Calculated properties

Within LDA, a neutral O vacancy (site 1 of 2) in tetragonal HfZrSi$_{2}$O$_{8}$ (space group #119) (cell size N$_{atoms}$ = 36) is found to have a mean outward NN displacement Δr around the defect of -0.234 Å and a largest displacement magnitude among host-lattice atoms of 0.246 Å.
Within PBEsol, a neutral Ba vacancy in hexagonal KNa$_{4}$Ba (space group #187) (cell size N$_{atoms}$ = 36) is found to have a mean outward NN displacement Δr around the defect of 0.012 Å and a largest displacement magnitude among host-lattice atoms of 0.268 Å.
A neutral Pd vacancy (next to 2 Li and 10 Pd) in cubic LiPd$_{7}$ (space group #225) (cell size N$_{atoms}$ = 32) was studied in r2SCAN, where its mean outward NN displacement Δr around the defect equals -0.045 Å and its largest displacement magnitude among host-lattice atoms equals 0.054 Å.
Within PBEsol, a neutral Zr vacancy in HfZrO4 (space group P21/m) (24-atom cell) is found to have a mean outward NN displacement Δr around the defect of 0.184 Å and a largest displacement magnitude among host-lattice atoms of 0.475 Å.